With vdW-DF-cx, we obtain for SeO$_{2}$ (Pna2$_{1}$) a net magnetization of 0.00 μB/atom.

With r²SCAN, we obtain for Cu2ZrSe3 (C2/m) a net magnetization of 0.00 μB/atom.